Calculated properties

[r2SCAN] AgIrCl2F4 (space group C2/m): RMS atomic displacement (Ag, a axis, 298 K) = 0.164 Å, square root of the b-axis mean-square displacement of Ag at 298 K = 0.154 Å, rms thermal displacement of Ag atoms parallel to c at 298 K = 0.166 Å, RMS atomic displacement (Ir, a axis, 298 K) = 0.118 Å, square root of the b-axis mean-square displacement of Ir at 298 K = 0.124 Å, rms thermal displacement of Ir atoms parallel to c at 298 K = 0.126 Å